Simulation summary

Formula & Symmetry & Case & Theory & Remark & Conduction band minimum below the vacuum level [eV] & expt. \\
\hline
Zr4SnSe10 & - & atomically thin sheet & optPBE-vdW & - & 5.54 & - \\
RbAu3Si & R3m & (11-20) surface, 6.8 Å film & DFT-r2SCAN & - & 3.35 & - \\
Ag2PdO2(110) slab & C2/m, #12 & 11.3 Å thick & mBEEF & - & 5.18 & - \\
h-BN & P63/mmc & sheet, 1 layer & rev-vdW-DF2 & - & 1.68 & BN (cubic, F-43m): electron affinity = -0.3 eV \\
ScAsSe(001) slab & Pnma, #62 & 9.0 Å thick & TASK & - & 4.04 & - \\
ZnAs2F12 & P-1 & sheet, 2 layers & DFT (LDA) & - & 6.45 & - \\
Cd3ZnS3Te(010) slab & Cm, #8 & 4.1 Å thick & HISS & - & 3.13 & - \\
AgHgSI(010) slab & P212121, #19 & 11.3 Å thick & r2SCAN+D4 & - & 4.02 & - \\
MgZn2WN4(100) slab & I-42m, #121 & 11.7 Å thick & HISS & - & 5.14 & - \\
NaGeSb & P63mc & (10-10) surface, 7.0 Å film & DFT (LDA) & - & 3.39 & - \\
Pb3Sn2S3Se2(110) slab & I4mm, #107 & 5.9 Å thick & GAM & - & 2.69 & - \\
K2CaBr4(100) slab & C2/m, #12 & 6.1 Å thick & r2SCAN+D3(BJ)-ATM & - & 1.26 & - \\
MgCdZn2Se4 & Cm & (010) surface, 4.1 Å film & DFT-PBEsol & - & 3.52 & - \\
L-Mg2NF(110) slab & - & 8.9 Å thick & HSEsol & - & 2.75 & - \\
ordered SnS1.5Te0.5 & - & atomically thin sheet & HISS & - & 5.25 & - \\
Hg3Zn2Te5 & I-4m2 & (100) surface, 4.5 Å film & DFT-PBEsol & - & 3.55 & - \\
Na3H2I & - & (100) slab, ca. 9 Å thick, in the ordered crystal's own setting, outermost Na sites occupied by Rb & DFT-HSE06 & - & 0.60 & - \\
ScBiO3 & P21/c & (001) surface, 7.5 Å film & DFT-PBEsol & - & 2.64 & - \\
AsP & R-3m, #166 & atomically thin sheet, thickness 1 layer & BEEF-vdW & doubtful & 3.87 & - \\
ordered Mg0.5Cd0.5S(100) slab & Pna21, #33 & 10.6 Å thick & MS-PBEl & - & 3.45 & - \\
α-TeO2(101) slab & - & 8.1 Å thick & TM & - & 3.65 & - \\
Hg2Zn3Se3Te2(010) slab & Cm, #8 & 4.2 Å thick & DFT-HSE06 & - & 3.39 & - \\
KNaZnO2(001) slab & C2/c, #15 & 4.4 Å thick & DFT-r2SCAN & - & 1.55 & - \\
Bi2Se2Te(100) slab & Immm, #71 & 10.6 Å thick & DFT-r2SCAN & - & 4.59 & - \\